crystal & symmetry & functional & E$_{form}$ [eV atom⁻¹] \\
\hline
CsLiNi12Sb2O18 & Cm & r2SCAN+U & -1.40 \\